Within r2SCAN+D3(BJ), In2Al4As5P (space group #156) is found to have a computed minimum direct band gap of 1.299 eV. InAl4BP6 (space group Cm) was studied in HSE06 hybrid DFT, where its computed minimum direct band gap equals 1.565 eV and its median ħω of optical transitions equals 5.648 eV.